* 4H-carborundum (space group P63mc), sulfur-boron pair (S(C)–B(C)), lowest formation energy configuration for each q: r2SCAN meta-GGA (remark: not checked against measurements) relaxation volume (charge +1, Fermi level at the valence band top) 14.5 Å³, relaxation volume (charge +1, Fermi level at the conduction band bottom) 14.9 Å³, slope of the formation energy with tensile biaxial strain in the (001) plane (charge +1, Fermi level at the valence band top) -420 meV/%, slope of the formation energy with tensile strain under uniaxial stress along [100] (charge +1, Fermi level at the valence band top, minimum over orientations) -169 meV/%, slope of the formation energy with tensile strain under uniaxial stress along [100] (charge +1, Fermi level at the valence band top, maximum over orientations) -168 meV/%
* monoclinic hafnium(IV) oxide (space group P21/c), nitrogen-nitrogen pair (N(O)–N(O)), lowest formation energy configuration for each q: DD-r2SCAN (remark: the spin is unsure; not checked against measurements) relaxation volume (charge +2, Fermi level at the valence band top) 3.7 Å³, relaxation volume (charge +2, Fermi level at the conduction band bottom) 6.2 Å³
* wurtzite gallium mononitride, hydrogen-calcium pair (H(i)–Ca(Ga)), lowest formation energy configuration for each q: HSE06 hybrid DFT (remark: not checked against measurements) relaxation volume (charge +1, Fermi level at the valence band top) 14.0 Å³, relaxation volume (charge +1, Fermi level at the conduction band bottom) 20.1 Å³, slope of the formation energy with tensile biaxial strain in the (001) plane (charge +1, Fermi level at the valence band top) -309 meV/%, slope of the formation energy with tensile strain under uniaxial stress along [100] (charge +1, Fermi level at the valence band top, minimum over orientations) -108 meV/%, slope of the formation energy with tensile strain under uniaxial stress along [100] (charge +1, Fermi level at the valence band top, maximum over orientations) -101 meV/%
* θ-Al2O3 (space group C2/m), Mg on Al's site next to N on O's site, in its lowest form at each charge: r2SCAN meta-GGA (remark: not checked against measurements) relaxation volume (charge +1, Fermi level at the valence band top) 8.3 Å³, relaxation volume (charge +1, Fermi level at the conduction band bottom) 15.4 Å³
* wurtzite AlN (space group P63mc), Ca on Al's site next to a vacancy of N, in its lowest form at each charge: r2SCAN meta-GGA (remark: not checked against measurements) relaxation volume (charge +2, Fermi level at the valence band top) 13.3 Å³, relaxation volume (charge +2, Fermi level at the conduction band bottom) 26.8 Å³, slope of the formation energy with tensile biaxial strain in the (001) plane (charge +2, Fermi level at the valence band top) -140 meV/%, slope of the formation energy with tensile strain under uniaxial stress along [100] (charge +2, Fermi level at the valence band top, minimum over orientations) -52 meV/%, slope of the formation energy with tensile strain under uniaxial stress along [100] (charge +2, Fermi level at the valence band top, maximum over orientations) -49 meV/%